## amorphous HfO2 with 6.7 OH per nm², reaction Hf(NMe2)4 → HfC8H24N4(H)* (in which the surface's O-H bond parts, with what it took from the surface in brackets; Hf(NMe2)4 = tetrakis(dimethylamido)hafnium) at a full inhibitor layer of 1-octanethiol (bound by OctSH + OH* → C8H17S* + H2O; 4.2 per nm²), 1.19 nm² cell, gas at 10 Pa
transition-state theory on rev-vdW-DF2//r2SCAN+rVV10 results
remark: not checked against measurements; from a constrained structure, not a true saddle; one patch of a glass that a learned potential made; with estimated vibrations
log10[k(250 °C)/s⁻¹] for the adsorbed precursor state reacting: -29.9

## bare W(110), reaction [C4H9S]* + Hf(OtBu)4 → OtBu* + [C4H9S]Hf(OtBu)3 (Hf(OtBu)4 = tetrakis(tert-butoxo)hafnium) at a full inhibitor layer of butanethiol (bound by BuSH → C4H9S* + ½ H2; 6.1 per nm²), less one molecule per cell,, 1.48 nm² cell, gas at 10 Pa
transition-state theory on rev-vdW-DF2//r2SCAN+rVV10 results
remark: not checked against measurements; from a constrained structure, not a true saddle; the reference layer relaxed to a lower form; with estimated vibrations
log10[k(250 °C)/s⁻¹] for the adsorbed precursor state reacting: -75.8